Computed values

ordered Hf<sub>0.75</sub>Zr<sub>0.25</sub> (P6<sub>3</sub>/mmc, No. 194) was studied in DFT-r2SCAN, where its N(E<sub>F</sub>) equals 0.63 per eV per atom.
Within DFT-r2SCAN, Hf<sub>4</sub>AgIn<sub>5</sub> (P4/mmm, No. 123) is found to have a n(In 5p) per atom summed over filled states of 2.3 and a centroid of the occupied In 5p PDOS (E<sub>F</sub> = 0) of -3.35 eV.
Within r2SCAN+rVV10, In2Sn2S5 (C2/m) is found to have a 44 component of the elastic stiffness tensor in Voigt notation of 20.4 GPa, a 55 component of the elastic stiffness tensor in Voigt notation of 21.7 GPa, a 66 component of the elastic stiffness tensor in Voigt notation of 20.9 GPa, a 15 component of the elastic stiffness tensor in Voigt notation of -5.3 GPa, a 25 component of the elastic stiffness tensor in Voigt notation of -1.8 GPa and a 35 component of the elastic stiffness tensor in Voigt notation of -4.3 GPa.
V<sub>2</sub>Pd<sub>8</sub>Zn (C2/m, No. 12) was studied in DFT-r2SCAN, where its minimum vanadium–palladium bond distance d<sub>min</sub> equals 2.64 Å and its minimum palladium–zinc bond distance d<sub>min</sub> equals 2.66 Å.
Within r2SCAN+rVV10, Sb<sub>4</sub>As<sub>3</sub> (R-3m, No. 166) is found to have an unscreened free-electron (Drude) plasma energy of 2.11 eV, a lowest volume plasmon energy E<sub>p</sub> of 16.85 eV, a solar energy absorption of an opaque layer of 36 %, a T<sub>vis</sub> of a 10 nm film of 10 %, a hyperbolic bandwidth of 0.00 eV and an avg. Im ε<sub>inter</sub> for λ from 800 to 2500 nm of 49.
Within r2SCAN+rVV10, magnesium bismuthide (Mg<sub>3</sub>Bi<sub>2</sub>) (R-3c, No. 167) is found to have a total DOS at the Fermi energy calculated with SOC of 0.07 per eV per atom.
Within DFT-r2SCAN, CsK<sub>2</sub>NpO<sub>5</sub> (Immm, No. 71) is found to have a cell volume per atom of 19 Å³ per atom.
Within r2SCAN+rVV10, Ni<sub>2</sub>RhTe<sub>3</sub> (P2<sub>1</sub>/m, No. 11) is found to have a minimum nickel–tellurium bond distance d<sub>min</sub> of 2.43 Å and a minimum rhodium–tellurium bond distance d<sub>min</sub> of 2.62 Å.